{"formula": "AlSc2", "sg": "P6_3/mmc", "xc": "PBEsol", "formation energy per atom [eV/atom]": -0.36}
{"formula": "N4NbTi2Zr", "sg": "P4/mmm", "xc": "PBE", "remark": "doubtful: it includes the strain energy of another functional's geometry", "formation energy per atom [eV/atom]": -1.51}